First-principles data

formula & symmetry & functional & result \\
\hline
Sc2CuAu2ZnAl2 & P-4m2 & r2SCAN & ε″ (interband, 3 eV) 12; ε″ (interband, 5 eV) 8.5 \\
Ir$_6$CrMo & P4/mmm & r2SCAN & Mo 4d PDOS at E$_F$ (states/eV/Mo atom) 0.45; Cr 3d PDOS at E$_F$ (states/eV/Cr atom) 0.95; Ir 5d PDOS at E$_F$ (states/eV/Ir atom) 0.49 \\
Al$_3$Rh$_2$NiZrHf$_2$ & Amm2 & r2SCAN & electronic density of states at the Fermi level N(E$_F$) 0.49 per eV per atom \\
Mg$_2$ScLa$_3$ & Cmmm & r2SCAN & number of 5d electrons per lanthanum atom in filled states 2.7; mean energy of the filled lanthanum 5d states measured from the Fermi level -1.07 eV; number of 4f electrons per lanthanum atom in filled states 0.1; mean energy of the filled lanthanum 4f states measured from the Fermi level -0.61 eV; number of 3d electrons per scandium atom in filled states 1.6; mean energy of the filled scandium 3d states measured from the Fermi level -0.77 eV \\
SnTe & P6$_3$/mmc & r2SCAN+rVV10 & mean energy of the filled tellurium 5p states measured from the Fermi level -3.26 eV \\
Nb$_3$Te$_5$ & P1 & r2SCAN+rVV10 & Nb 4d PDOS at E$_F$ (states/eV/Nb atom) 0.42; Te 5s PDOS at E$_F$ (states/eV/Te atom) 0.005; Te 5p PDOS at E$_F$ (states/eV/Te atom) 0.067 \\
Sn$_2$Sb & I4/mmm & r2SCAN+rVV10 & bandgap calculated with spin–orbit coupling (SOC) 0.00 eV \\
C$_{18}$H$_{14}$ClN$_3$O$_3$ & P$\bar{1}$ & r2SCAN+SOC & SOC-induced valence-band spin splitting 0.00 meV; valence-band spin-splitting constant 0.00 eV Å; conduction-band spin splitting 0.00 meV; CB spin-splitting coefficient α 0.00 eV Å \\